Simulation summary

| Crystal | Symmetry | Case | Theory | Remark | Result |
|---|---|---|---|---|---|
| orthorhombic KNaAl2O(AsO4)2 | No. 62 | T = 300 K | DFT (r2SCAN) | - | median group velocity of heat-carrying phonons along the direction of highest thermal conductivity 1.8 km s⁻¹; median τ of heat-carrying phonons along the κ_max direction 0.60 ps |
| monoclinic LaIrAuSn2 | No. 11 | 197Au Mössbauer spectroscopy | DFT (r2SCAN) | - | Mössbauer quadrupole splitting of gold -0.71 mm/s; electric field gradient (EFG) V_zz at gold nuclei -6.59 ×10²¹ V/m²; Au-site field-gradient asymmetry parameter 0.23 |
| cubic TiRhBi | No. 216 | holes in the valence band | HSE06 + SOC | - | Seebeck coefficient S at T = 900 K and doping concentration 1e+18 cm⁻³ 669 uV/K; Seebeck coefficient S at T = 900 K and doping concentration 1e+19 cm⁻³ 548 uV/K; Seebeck coefficient S at T = 900 K and doping concentration 1e+20 cm⁻³ 353 uV/K; Seebeck coefficient S at T = 900 K and doping concentration 1e+21 cm⁻³ 178 uV/K |
| Ca3BN3 | P4/mmm | interstitial N | r²SCAN with HSE06 band edges | - | ε(3-/-) − E_v 1.03 eV; E_c − ε(3-/-) 0.30 eV |
| orthorhombic Ca2FeIr2 | No. 71 | - | r²SCAN + SOC | - | Fe orbital magnetic moment (spin quantization axis along [−0.27 1 0]) 0.064 μB |
| monoclinic Ag2CdSnSe3S | No. 8 | Va_Se defect, Wyck. 2a, frac. coords. 0.63 0 0.23 | hybrid DFT (HSE06) | further charges may be stable | ε(0/2+) − E_v 0.15 eV; E_c − ε(0/2+) 0.67 eV |
| rhombohedral YBiMg2O6 | No. 146 | holes in the valence band | HSE06 + SOC | The holes are so heavy that they may hop rather than move in bands, which the calculation assumes | Seebeck coefficient S at T = 900 K and doping concentration 1e+18 cm⁻³ 930 uV/K; Seebeck coefficient S at T = 900 K and doping concentration 1e+19 cm⁻³ 731 uV/K; Seebeck coefficient S at T = 900 K and doping concentration 1e+20 cm⁻³ 533 uV/K; Seebeck coefficient S at T = 900 K and doping concentration 1e+21 cm⁻³ 334 uV/K |
| M'-YTaO4 | P2/c | W on Ta's site, in the growth that favours it most | r²SCAN with HSE06 band edges | - | energy of defect formation with the Fermi level at the gap centre -0.71 eV |
| orthorhombic Y2Rh3Ir2B4 | No. 69 | 193Ir Mössbauer spectroscopy | DFT (r2SCAN) | - | Mössbauer quadrupole splitting of iridium -2.23 mm/s; electric field gradient (EFG) V_zz at iridium nuclei -12.7 ×10²¹ V/m²; Ir-site field-gradient asymmetry parameter 0.95 |
| orthorhombic MgAuGa2 | No. 63 | - | DFT (r2SCAN) | - | electric field gradient (EFG) V_zz at gold nuclei -4.51 ×10²¹ V/m²; Au-site field-gradient asymmetry parameter 0.13 |
| tetragonal LaCr2Si2C | No. 123 | - | r²SCAN + SOC | - | orbital contribution to the Cr magnetic moment with spins oriented along the c axis 0.025 μB; Cr orbital moment for magnetization along the a axis -0.002 μB |
| tetragonal Hf4Ru3Ir | No. 139 | 193Ir Mössbauer spectroscopy | DFT (r2SCAN) | - | Mössbauer quadrupole splitting of iridium -0.19 mm/s; electric field gradient (EFG) V_zz at iridium nuclei -1.24 ×10²¹ V/m²; Ir-site field-gradient asymmetry parameter 0.00 |
| orthorhombic HfZr2IrAu2In3 | No. 38 | 193Ir Mössbauer spectroscopy | DFT (r2SCAN) | - | Mössbauer quadrupole splitting of iridium -0.33 mm/s; electric field gradient (EFG) V_zz at iridium nuclei -2.05 ×10²¹ V/m²; Ir-site field-gradient asymmetry parameter 0.51 |
| Mg2Ir | Cmcm | - | DFT (r2SCAN) | - | electric field gradient (EFG) V_zz at iridium nuclei -19.1 ×10²¹ V/m²; Ir-site field-gradient asymmetry parameter 0.06; magnitude of e²qQ/h at the Ir site 377 MHz; highest ν_NQR(Ir) 189 MHz |
| cubic SrTiO3 | - | Ni_Sr defect, in the growth environment that most promotes this defect | r²SCAN with HSE06 band edges | The perfect crystal gains by a distortion that a defect or a carrier set off in another calculation, so it is probably unstable at 0 K, and these numbers are for the undistorted form | formation energy at the VBM for charge state +2 -0.77 eV; formation energy at the VBM for charge state +1 -0.04 eV |
| Cu2CdGeTe4(110)/KBiS2(10-14) interface | - | - | r²SCAN+rVV10 with HSE06 band edges | this method missed its lab check | E_c(Cu2CdGeTe4) - E_c(KBiS2) 0.18 eV |
| brannerite-type ZnV2O6 | - | Mo_V defect | DD-RSH-CAM | further charges may be stable | ε(0/+) − E_v 3.09 eV |
| Zr2InC MAX phase | - | holes in the valence band | HSE06 + SOC | - | maximum PF/τ at 600 K 0.69 ×10¹⁰ W/(m K² s) |
| hexagonal Sb2Te | P-3m1 | electrons | r²SCAN + SOC | The undoped crystal's own electrons and holes change the coefficient by 10 μV/K or more up to 10¹⁹ per cm³ at 300 K, up to 10²⁰ at 600 K and up to 10²⁰ at 900 K, and the second set's often at heavier doping and lower temperature too. Those values, of which some even have their sign reversed, hang on the gap, and on giving electrons and holes the same relaxation time. r2SCAN can close a real gap | maximum PF/τ at 600 K 88 ×10¹⁰ W/(m K² s); maximum PF/τ at 900 K 130 ×10¹⁰ W/(m K² s) |
| monoclinic BaFe2IrO6(O2) | No. 12 | - | r²SCAN+U | - | electric field gradient (EFG) V_zz at iridium nuclei -10.8 ×10²¹ V/m²; Ir-site field-gradient asymmetry parameter 0.78; magnitude of e²qQ/h at the Ir site 213 MHz; highest ν_NQR(Ir) 117 MHz |
| Ca5IrAu2 | Pbam | - | DFT (r2SCAN) | - | electric field gradient (EFG) V_zz at iridium nuclei -14.7 ×10²¹ V/m²; Ir-site field-gradient asymmetry parameter 0.26; magnitude of e²qQ/h at the Ir site 290 MHz; highest ν_NQR(Ir) 146 MHz; electric field gradient (EFG) V_zz at gold nuclei 6.10 ×10²¹ V/m²; Au-site field-gradient asymmetry parameter 0.77 |
| orthorhombic Fe5Ir | No. 65 | - | DFT (r2SCAN) | - | electric field gradient (EFG) V_zz at iridium nuclei 3.47 ×10²¹ V/m²; Ir-site field-gradient asymmetry parameter 0.30; magnitude of e²qQ/h at the Ir site 68.4 MHz; highest ν_NQR(Ir) 34.7 MHz |
| Y6UO12 | R-3 | - | GW (G0W0 from r²SCAN) | - | calculated minimum direct band gap 4.07 eV; calculated SOC-corrected band gap 3.87 eV; calculated SOC-corrected minimum direct gap 3.91 eV |
| Mo2Pd9Zn | P4/mmm | - | r²SCAN + SOC | - | MAE/V -0.10 MJ/m³; magnetocrystalline anisotropy energy -0.057 meV per magnetic atom |
| orthorhombic Ag3RuCl8 | No. 21 | - | DFT (r2SCAN) | - | Curie-Weiss temperature θ_CW 9.1 K |
| I4/mmm Bi2O2Te(103) on Fm-3m NaBr(100) | - | - | r²SCAN+rVV10 with HSE06 band edges | - | E_c(Bi2O2Te) - E_c(NaBr) -3.04 eV |
| cubic Ca8PN4 | No. 216 | - | DFT (r2SCAN) | - | net spin moment 0.00 Bohr magnetons per atom |
| trigonal SbTe | No. 164 | holes in the valence band | r²SCAN + SOC | The undoped crystal's own electrons and holes change the coefficient by 10 μV/K or more up to 10¹⁹ per cm³ at 300 K, up to 10²⁰ at 600 K and up to 10²⁰ at 900 K, and the second set's often at heavier doping and lower temperature too. Those values hang on the overlap, and on giving electrons and holes the same relaxation time. r2SCAN can close a real gap. HSE06 gives these bands no gap | Seebeck coefficient S at T = 900 K and doping concentration 1e+20 cm⁻³ 64 uV/K; Seebeck coefficient S at T = 900 K and doping concentration 1e+21 cm⁻³ 58 uV/K |
| hexagonal Au3In | No. 194 | 197Au Mössbauer spectroscopy | DFT (r2SCAN) | - | Mössbauer quadrupole splitting of gold 0.50 mm/s; electric field gradient (EFG) V_zz at gold nuclei 4.43 ×10²¹ V/m²; Au-site field-gradient asymmetry parameter 0.61 |
| orthorhombic Cs2CuHgBr5 | No. 36 | - | r²SCAN+rVV10 | - | magnitude of e²qQ/h at the Hg site 186 MHz; highest ν_NQR(Hg) 95.9 MHz |
| tetragonal SrIn4Ga3 | No. 123 | - | DFT (r2SCAN) | - | distance to the convex hull 40 meV per atom |
| Sm3ONSe2 | C2/m | - | DFT (r2SCAN) | - | formation energy -2.52 eV/atom |